Calculated properties

Calculations on RaSrI<sub>4</sub> (radium strontium iodide) (R-3m) with r2SCAN+rVV10 yield a m<sub>h</sub> (∥ ab) of 0.77 m_e and an effective hole mass along the crystallographic c axis of 0.85 m_e.

Calculations on La<sub>2</sub>CoTi<sub>3</sub>O<sub>10</sub> (lanthanum cobalt titanium oxide) (I-4m2) with r2SCAN+U yield a formation energy relative to the convex hull of 49 meV per atom and a ρ of 5.35 g/cm3.

Calculations on Hg<sub>4</sub>AsI<sub>5</sub> (Cmce) with r2SCAN+rVV10 shifted to the HSE06 gap yield an index of refraction along a at a wavelength of 589 nm of 2.83, a n (E ∥ b, λ = 589 nm) of 2.86 and a c-axis refractive index at 589 nm of 3.00.

With HSE, we obtain for Ag<sub>3</sub>CuF<sub>7</sub> (silver copper fluoride) (Cm) a computed smallest direct gap of 0.09 eV.

Calculations on PdAg<sub>8</sub>Au<sub>3</sub> intermetallic (P2/m) with r²SCAN yield an elastic constant C<sub>11</sub> of 172 GPa, an elastic constant C<sub>12</sub> of 98.7 GPa, an elastic constant C<sub>13</sub> of 91.5 GPa, an elastic constant C<sub>22</sub> of 178 GPa, an elastic constant C<sub>23</sub> of 88.7 GPa and an elastic constant C<sub>33</sub> of 183 GPa.

Calculations on C<sub>5</sub>H<sub>13</sub>NO (P2<sub>1</sub>/c) with r2SCAN+rVV10 yield a V<sub>zz</sub>(O) of -11.1 ×10²¹ V/m², an asymmetry parameter of the electric field gradient at O of 0.93, a magnitude of the O quadrupole coupling constant of 6.88 MHz, a frequency of the uppermost O NQR line of 1.84 MHz, a V<sub>zz</sub>(N) of -8.28 ×10²¹ V/m² and an asymmetry parameter of the electric field gradient at N of 0.28.

Calculations on SrMg<sub>2</sub>InSn<sub>2</sub> intermetallic (P-3m1) with r²SCAN yield a ratio of absorption cross-section to particle volume for a small sphere suspended in water at wavelengths of 400 to 700 nm of 11 μm²/μm³ and a ratio of absorption cross-section to particle volume for a small sphere suspended in water at wavelengths of 700 to 1350 nm of 3.5 μm²/μm³.

Calculations on Hf<sub>3</sub>Nb<sub>3</sub>Al<sub>2</sub> intermetallic (Pmmm) with r²SCAN yield a bare conduction-electron plasma energy E<sub>p</sub> of 3.52 eV, an unscreened plasma energy (minimum over polarisation directions) of 2.98 eV, a lowest bulk plasmon energy of 17.51 eV, a fraction of incident sunlight absorbed by an opaque specimen of 40 %, a visible light transmittance of a 10 nm film of 18 % and a spectral width of the indefinite-permittivity range of 0.00 eV.

With r²SCAN, we obtain for LaFe4B (P6/mmm) an average La Bader charge of 1.32 e, an average Fe Bader charge of -0.10 e and an average B Bader charge of -0.90 e.

Calculations on CaHgO<sub>2</sub> (calcium mercury oxide) (R-3m) with HSE yield a computed energy band gap of 3.84 eV.

With r²SCAN, we obtain for Hf<sub>3</sub>NbB<sub>4</sub> (hafnium niobium boride) (Amm2) a DOS(E<sub>F</sub>) (with SOC) of 0.38 per eV per atom and a cohesive energy E<sub>c</sub> including the spin-orbit interaction of 6.95 eV per atom.

Calculations on Pt5Be4Zn (P4/mmm) with r²SCAN yield a spectral width of the indefinite-permittivity range of 0.00 eV and an avg. Im ε<sub>inter</sub> for λ from 800 to 2500 nm of 21.